Calculated properties

Within HSEsol, MgCdSn2P2As2 (No. 1) (+1.5% uniaxial strain along [100]) is found to have an atomic volume of 26.0 Å³ per atom. Cu3Ag (No. 139) was studied in r2SCAN+rVV10, where its atomic volume equals 12.8 Å³ per atom. Within LDA, K2AlInO4 (No. 10) is found to have an atomic volume of 12.4 Å³ per atom. Within Stillinger-Weber (force field), Zn5S3SeTe (No. 160) (+1.5% biaxial strain in the (10-10) plane) is found to have an atomic volume of 22.7 Å³ per atom. ZrAuCu (I4mm) was studied in PBEsol, where its atomic volume equals 16.7 Å³ per atom. Within r2SCAN, KLaSi2O6 (No. 225) is found to have an atomic volume of 9.8 Å³ per atom. Within rev-vdW-DF2, AlGeSe (No. 166) is found to have an atomic volume of 24.6 Å³ per atom. Within PBEsol, Y2Rh4AlGa3 (No. 38) is found to have an atomic volume of 17.3 Å³ per atom.